Simulation summary

dissociation of adsorbed Al(CH3)3 into adsorbed Al(CH3)2 and CH3 on Al-terminated θ-CuAl2(001) with 6.8 preadsorbed CH3 per nm², supercell area of 1.46 nm² by harmonic transition-state theory on RPBE//rev-vdW-DF2 (remark: the surface itself rearranges; the layer rearranges into a higher form than its reference, and a lower one may exist) => base-10 logarithm of the per-site reverse rate constant in s⁻¹ at 300 °C and unit coverages 7.5, log10 of the reactive sticking probability at 300 °C, assuming no blocking by the layer -28.1
the reaction cyclo[CCH2CH2CHCHCH2CH2CH]* + O* → cyclo[CCCH2CH2CHCHCH2CH2]* + OH* on Ru(0001) by harmonic transition-state theory on r2SCAN+rVV10//rev-vdW-DF2 (remark: the same calculation in rev-vdW-DF2 missed its lab check on barriers) => log10 of the forward reaction rate per site in s⁻¹ at unit coverages and 200 °C 1.1, log10 of the forward reaction rate per site in s⁻¹ at unit coverages and 300 °C 3.3, log10 of the forward reaction rate per site in s⁻¹ at unit coverages and 400 °C 4.8, base-10 logarithm of the per-site reverse rate constant in s⁻¹ at 300 °C and unit coverages 4.7
gas-phase silylation reaction HfCl4 + Si2H6 → Hf(SiH3)Cl3 + SiH3Cl by ωB97X-D3(BJ) => reaction entropy change ΔS at 298 K and a pressure of 1 bar 18.7 J/(mol K), zero-point energy correction to the reaction enthalpy 0.1 kJ mol⁻¹
non-crystalline SiO2 with 4.1 surface OH groups per square nanometer, inhibitor layer of FC6H4NH2 (bound by FC6H4NH2 + OH* → C6H5NF* + H2O), surface cell area 1.45 nm² by rev-vdW-DF2//r2SCAN+rVV10 (remark: r2SCAN+rVV10 missed its lab check on layers' densities and losses; one patch of a glass that a learned potential made; the full layer is unfavourable at 200 °C and 100 Pa; the slab has a lower form; this layer may not form) => saturation coverage θ_sat (filled until no sites remain or further molecules gain over 0.6 eV less than the first) 3.4 molecules per nm²
β-Si3N4(0001) with 6.0 NH2 and 6.0 NH per nm², band of the antisymmetric N-H stretch of NH2 bonded to Si (2 modes per cell) at the reacting site after the step N-MoF5* + NH3 → N-MoF4(NH2)* + HF (earlier: MoF6 binds at N-H and loses F as HF; one surface proton had also moved), 1.5 nm² cell by r2SCAN+rVV10 (remark: the product may have lower forms) => bond length averaged over the stretching bonds 1.011 angstrom, longitudinal interatomic force constant (Cartesian IFC) of the bond 42.0 eV/Å²
surface step MoO2Br2* + Si* → MoO2Br* + SiBr* on the (111) face of molybdenum by rev-vdW-DF2 (remark: a reactant or product has no intact minimum) => TS Mo···Br distance (bond cleavage) 3.55 angstrom, r(Br···Si) of the newly forming bond in the transition structure 2.66 angstrom, ν_imag of the transition state (magnitude, slab frozen) 21 cm⁻¹, net Bader charge on the adsorbate in the activated complex -2.31 e, zero-point energy correction to the forward activation energy 0.01 eV
Σ19(532)[-111] symmetric tilt GB in bcc Fe by RPBE (remark: not checked against measurements; may depend on the cell's size) => work of separation, W_sep 3.44 J m-2
wurtzite GaN with Sc on 25% of the cation sites, (0001) film at 0% biaxial strain, one quasi-random Ga36Sc12N48 cell, uniform polarization reversal through the layered hexagonal structure by DFT (LDA) (remark: the same calculation in r2SCAN+rVV10 missed its lab check; real films switch at far lower fields) => forward intrinsic coercive field (maximum-slope estimate from the switching path) 29.5 MV/cm, intrinsic Ec from the steepest slope of the path (backward) 29.7 MV/cm
AlH2(CH2CHCH2) adsorbed on the Al/Co-terminated CoAl(110) surface by rev-vdW-DF2 (remark: some starts fell apart, so it may be short-lived) => d_min(Al–Co), adsorbate Al to surface Co 2.34 angstrom, d_min(Al_ads-Al_surf) 2.76 angstrom, d_min(H–Co), adsorbate H to surface Co 1.53 angstrom, maximum Al–C bond distance in the adsorbate 2.54 angstrom, maximum C-C bond length within the adsorbate 1.49 angstrom, adsorbate Al–H bond length 1.99 angstrom
amorphous In-Ga-O with In:Ga = 3:1, O atom (bonded to 2 In and 1 Ga; 3.00 Å from the defect) at an O vacancy holding one H (charge -1; as H on metal; the missing O was bonded to 4 In; nearest metals Ga at 1.6 Å, In at 2.2 Å, In at 2.3 Å, In at 2.6 Å and In at 3.7 Å) by LAK on r2SCAN geometries (remark: such values missed their lab check; a learned potential made the glass; it may ionize in a larger cell; metals trap two of the electrons, and in HSE06 such forms are almost never as stable as charge +1) => ¹⁷O QCC (C_Q) 3.56 MHz
isolated system of one neutral oxygen atom and one neutral fluorine atom, b = 0 trajectory on the lowest electronic state found, as a function of relative translational energy by scalar-relativistic CCSD(T) (remark: not checked against measurements) => distance of closest approach at 3000 eV 0.1465 angstrom
hydrogenated amorphous carbon (a-C:H) with 36% H (modelled as C96H54), one NO molecule, at one cell's bottleneck, in a ring of 26 C atoms, centred 1.38 Å from the nearest atom of the undisturbed glass, closest contact N to H 1.56 Å by PBE0-D3(BJ) on r2SCAN+rVV10 geometries (remark: not checked against measurements; the glass is a bond-switching model; the search can miss sites where the gas takes an electron or reacts; the barrier is only a lower bound for its path) => permeation activation energy EP (maximum along the most favorable pathway through the glass, measured from the free gas) 1.71 eV, diffusion energy barrier ΔE_diff (top of the easiest pathway through the glass, with the lowest-energy site as zero) 1.97 eV